We ran DD-PBE0 on HSE06 geometries on a N substitutional on O in InGaZnO4 (P2/m) (Ga and Zn ordered in rows, charge +1, spin 1, on the O site with 2 Ga and 2 Zn at a mean 1.99 Å, about Cs symmetry, nucleus: Ga with 4 O at 1.84 to 1.88 Å, 2.67 Å from the atom with the most spin) (remark: this charge is never the stable one) and found that its ⁶⁹Ga nuclear quadrupole coupling eQV_zz/h is -8.17 MHz and its N↑ − N↓ in the atom's Voronoi cell is -0.001 electrons.

We ran r2SCAN-D4//ωB97X-D3(BJ) on the encounter complex in the gas-phase formation of MoO(OSiH2OSiH2OH)(OH)Br2 from MoO2Br2 and HOSiH2OSiH2OH (singlet; path: proton relay through the neighboring OH; second reactant: a molecular model of a pair of neighbouring silanols; surface modeled: silica) (remark: not checked against measurements) and found that its H_rel (298 K, separated reactants as zero) is -46.3 kJ mol⁻¹.

We ran r2SCAN+rVV10 on one layer of AlS, isostructural with monolayer GaSe, placed on one polar layer of α-In2Se3 (2×2 on √3×√3 cells, rotated by 30°, the polar layer strained to fit, the polar layer's dipole towards GaSe-type AlS, which lies on its fourfold side) (remark: not checked against measurements) and found that its conduction band offset (GaSe-type AlS's edge minus the polar layer's) is 0.239 eV and its conduction band edge of GaSe-type AlS relative to the vacuum below the polar layer is -5.420 eV.

When the band of the torsion of OH bonded to Si (mixed with the bend of OH bonded to Hf; 2 modes per cell) at the reacting site after the step Hf-O-H* + SiCl4 → Hf-O-SiCl3* + HCl (earlier: HfCl4 binds at O-H and loses Cl as HCl, then H2O replaces the grafted group's Cl with OH, releasing HCl (three times)) on OH-terminated α-cristobalite SiO2(101) with 4.9 single Si-OH groups per nm² (1.6 nm² surface cell) is calculated with r2SCAN+rVV10 (remark: the product may have lower forms), the relative contribution of the named vibration to the band is 61 %.

We ran DLPNO-CCSD(T)/CBS//B3LYP-D4 plus ωB97M-V/SMD solvation on the [B(OH)3-OSiH3]⁻ + OH⁻ reaction (B–O bond cleavage, aqueous, cluster model of borosilicate glass) (explicit solvation by 3 extra waters, 1 molar etchant, dissociative channel) (remark: this method missed its lab check; the change with temperature is unreliable; continuum solvation is poor at so high a charge) and found that its log10 of the pseudo-first-order Eyring rate constant per bond in s⁻¹ at 80 °C and 1 mol/L etchant is 2.0.

We ran rev-vdW-DF2 on the C–H activation step C5H6(a) → C5H5(a) + H(a) on the Si-terminated (111) facet of NiSi2 (remark: not checked against measurements) and found that its energy change of the surface reaction, each species adsorbed on its own is 0.36 eV.

We ran scalar-relativistic r2SCAN on an isolated neutral Mg–Al atom pair (lowest-energy electronic solution found) and found that its highest occupied molecular orbital energy at a separation of 0.35 Å is -5.25 eV, its highest occupied molecular orbital energy at a separation of 0.4 Å is -5.61 eV, its highest occupied molecular orbital energy at a separation of 0.45 Å is -5.94 eV, its highest occupied molecular orbital energy at a separation of 0.5 Å is -6.37 eV, its highest occupied molecular orbital energy at a separation of 0.6 Å is -4.92 eV and its highest occupied molecular orbital energy at a separation of 0.7 Å is -4.81 eV.

When the gas-phase dissociative electron attachment e⁻ + Ta(NtBu)Cl3 → TaCl3⁻ + NtBu is calculated with B2GP-PLYP-D3(BJ)//ωB97X-D3(BJ) (remark: not checked against measurements; a ground state's spin is unsure), the 0 K thermochemical limit for the reaction is 5.41 eV.

We ran r²SCAN on the 13 O atoms (those within 4 Å of the defect) at an O vacancy (charge 0; the missing O was bonded to 2 In and 2 Zn; nearest metals In at 1.7 Å, Zn at 2.1 Å, In at 2.2 Å, Zn at 2.6 Å and Ga at 3.2 Å) in amorphous indium gallium zinc oxide with an atomic ratio of In:Ga:Zn = 3:1:1 (remark: not checked against measurements; a learned potential made the glass) and found that its mean initial-state chemical shift in O 1s binding energy with respect to the same sites in the defect-free host is 0.12 eV.

We ran harmonic transition-state theory on optB88-vdW//rev-vdW-DF2 on Co(CH3NC(CH3)NCH2)* → Co* + CH3NC(CH3)NCH2* on Co(0001) (remark: the same calculation in rev-vdW-DF2 missed its lab check on barriers) and found that its log10 k_fwd (s⁻¹) at 200 °C is 6.9, its log10 k_fwd (s⁻¹) at 300 °C is 7.8, its log10 k_fwd (s⁻¹) at 400 °C is 8.5 and its log10 of the reverse rate constant in s⁻¹ at 300 °C, per site at unit coverages is 10.1.

We ran ωB97M-V/C-PCM//B3LYP-D4 on hydrolytic Zr–N bond scission by H2O in aqueous solution (oxidised zirconium nitride surface modelled as a Zr(OH)3-NHZr(OH)3 cluster) (hydrolysis in pure H₂O, 3 explicit waters in addition to the reactants) (remark: this method missed its lab check; the change with temperature is unreliable; rough, as its top isn't a saddle; the metal has fewer neighbors than in many solids, so may react far more easily than its film; the metal may hold too few waters; ωB97M-V's barriers on metals are below measured ones; forms with a further bridge, which can be much lower, were left out) and found that its common logarithm of the transition-state theory (TST) rate per bond per second in pure water at 80 °C is 6.9 and its common logarithm of the transition-state theory (TST) rate per bond per second in pure water at 160 °C is 8.2.

We ran HSE06 on r2SCAN geometries on an O atom (bonded to 3 Ga; 2.45 Å from the defect) at an O vacancy holding one H (charge -1; as H on metal; the missing O was bonded to 3 Ga; nearest metals Ga at 1.5 Å, Ga at 1.6 Å, Ga at 2.1 Å, Ga at 2.7 Å and Ga at 3.4 Å) in amorphous indium gallium zinc oxide with an atomic ratio of In:Ga:Zn = 1:4:1 (remark: such values missed their lab check; a learned potential made the glass; metals trap two of the electrons, and in HSE06 such forms are almost never as stable as charge +1) and found that its ¹⁷O NMR quadrupolar coupling parameter C_Q is 5.71 MHz.